DFT results

## TiPtO$_4$ (Immm)
SevenNet-l3i5 (machine-learned potential) results
highest phonon frequency at q = 0 for the cell used in the calculation: 742.7 cm-1
configurational energy (P2/m ordering taken as zero): 22.89 meV/atom

## MgVF$_6$ (C2/m), ordering with C2/m symmetry, 56% of pairs unlike
MACE-MPA-0 (machine-learned potential) results
highest phonon frequency at q = 0 for the cell used in the calculation: 732.5 cm-1
energy relative to the C2/m ordering with 100% unlike pairs: 77.28 meV/atom

## Sn2MnTe2F2 (P-4m2)
SevenNet-l3i5 (machine-learned potential) results
highest phonon frequency at q = 0 for the cell used in the calculation: 177.5 cm-1

## Ti$_3$V$_3$MoCo (Fmmm)
MACE-MPA-0 (machine-learned potential) results
highest phonon frequency at q = 0 for the cell used in the calculation: 281.9 cm-1
configurational energy (R$\bar{3}$ ordering taken as zero): 5.718 meV/atom

## YGa$_3$ (Pm$\bar{3}$m)
MACE-MPA-0 (machine-learned potential) results
highest phonon frequency at q = 0 for the cell used in the calculation: 198.8 cm-1

## La$_2$CdO$_4$ (Cmce)
SevenNet-0 (machine-learned potential) results
highest phonon frequency at q = 0 for the cell used in the calculation: 533.6 cm-1

## K$_2$TeI$_2$Br$_2$ (P4$_2$/mnm)
PET-OMAD-S (machine-learned potential) results
highest phonon frequency at q = 0 for the cell used in the calculation: 177.4 cm-1
configurational energy (Fmmm ordering taken as zero): 11.15 meV/atom

## SnSiO$_4$ (P312), ordering with P312 symmetry, 88% of pairs unlike
rigid-ion Morse (force field) results
remark: doubtful
highest phonon frequency at q = 0 for the cell used in the calculation: 1048 cm-1
configurational energy (P63 ordering taken as zero): -0.928 meV/atom

## MgCdGe$_2$As$_4$ (C2), C2-type ordering
SevenNet-l3i5+D3(BJ) (machine-learned potential) results
highest phonon frequency at q = 0 for the cell used in the calculation: 287.1 cm-1
configurational energy (I$\bar{4}$ ordering taken as zero): -0.873 meV/atom

## Ba$_3$SrAu$_2$O (Cmmm)
MACE-MPA-0 (machine-learned potential) results
highest phonon frequency at q = 0 for the cell used in the calculation: 313.2 cm-1
configurational energy (Immm ordering taken as zero): 59.21 meV/atom

## Na4C4P3N (Pmm2)
MACE-MPA-0 (machine-learned potential) results
remark: doubtful: it relaxed to a cell whose proportions differ from the given one's by over 8%
highest phonon frequency at q = 0 for the cell used in the calculation: 2099 cm-1
configurational energy (Fmm2 ordering taken as zero): -50.90 meV/atom

## Zr$_3$Pd$_3$Al$_2$Ga (Ama2)
SevenNet-l3i5 (machine-learned potential) results
remark: doubtful: it relaxed to a cell whose proportions differ from the given one's by over 8%
highest phonon frequency at q = 0 for the cell used in the calculation: 284.7 cm-1
energy relative to the Amm2 ordering with 33% unlike pairs: 0.598 meV/atom

## rutile VO$_2$ (P4$_2$/mnm)
MACE-MPA-0 (machine-learned potential) results
highest phonon frequency at q = 0 for the cell used in the calculation: 704.8 cm-1

## MgZr$_2$Pt$_4$Zn (R3m), ordering with R3m symmetry, 25% of pairs unlike
SevenNet-0 (machine-learned potential) results
highest phonon frequency at q = 0 for the cell used in the calculation: 266.2 cm-1
energy relative to the R$\bar{3}$m ordering with 100% unlike pairs: 60.59 meV/atom

## NaAu$_3$ZrTe$_4$ (Imm2)
PBEsol results
highest phonon frequency at q = 0 for the cell used in the calculation: 250.6 cm-1
configurational energy (P$\bar{4}$3m ordering taken as zero): 58.95 meV/atom

## GeSn$_2$Se$_2$Te (Fmm2)
PET-OMat-S (machine-learned potential) results
highest phonon frequency at q = 0 for the cell used in the calculation: 127.7 cm-1

## BaGa$_2$GeO$_6$ (R3), ordering with R3 symmetry, 33% of pairs unlike
MACE-MPA-0 (machine-learned potential) results
highest phonon frequency at q = 0 for the cell used in the calculation: 628.5 cm-1
energy relative to the R$\bar{3}$ ordering with 67% unlike pairs: 66.29 meV/atom

## KNaMnH6 (P42/mmc)
PET-OMat-S (machine-learned potential) results
highest phonon frequency at q = 0 for the cell used in the calculation: 1736 cm-1
configurational energy (F$\bar{4}$3m ordering taken as zero): -0.447 meV/atom

## Ag$_2$ZnSiSSe$_3$ (Cc)
PET-OMAD-S (machine-learned potential) results
highest phonon frequency at q = 0 for the cell used in the calculation: 472.2 cm-1
energy relative to the Cm ordering with 67% unlike pairs: -7.054 meV/atom

## TiNiAl6 (C2/m), C2/m order with 83% unlike pairs
MACE-MPA-0 (machine-learned potential) results
highest phonon frequency at q = 0 for the cell used in the calculation: 329.0 cm-1
energy relative to the C2/m ordering with 50% unlike pairs: 0.628 meV/atom

## C$_2$ZnN$_2$Se$_2$ (P2$_1$/c)
rVV10 results
highest phonon frequency at q = 0 for the cell used in the calculation: 2089 cm-1

## SrPbSn$_2$O$_6$ (P4$_2$/mcm)
MACE-MPA-0 (machine-learned potential) results
highest phonon frequency at q = 0 for the cell used in the calculation: 699.5 cm-1
configurational energy (I$\bar{4}$2m ordering taken as zero): 5.078 meV/atom

## Tl$_2$CdPbS$_4$ (P4/nbm)
SevenNet-0 (machine-learned potential) results
highest phonon frequency at q = 0 for the cell used in the calculation: 281.3 cm-1
configurational energy (I$\bar{4}$2m ordering taken as zero): 0.602 meV/atom

## Ca$_2$CoCuO$_4$ (Immm), ordering with Immm symmetry, 100% of pairs unlike
CHGNet 0.3.0 (machine-learned potential) results
highest phonon frequency at q = 0 for the cell used in the calculation: 542.7 cm-1
configurational energy (Cmmm ordering taken as zero): -5.547 meV/atom

## BaPbHfNbO$_6$ (P4/nmm)
MACE-MPA-0 (machine-learned potential) results
highest phonon frequency at q = 0 for the cell used in the calculation: 679.4 cm-1
configurational energy (F$\bar{4}$3m ordering taken as zero): -1.435 meV/atom

## BaSrZrTaO$_6$ (P4/nmm)
SevenNet-0 (machine-learned potential) results
highest phonon frequency at q = 0 for the cell used in the calculation: 690.7 cm-1
configurational energy (F$\bar{4}$3m ordering taken as zero): -2.977 meV/atom

## GdSb$_2$ (P4/nmm)
PET-OMat-S (machine-learned potential) results
highest phonon frequency at q = 0 for the cell used in the calculation: 128.6 cm-1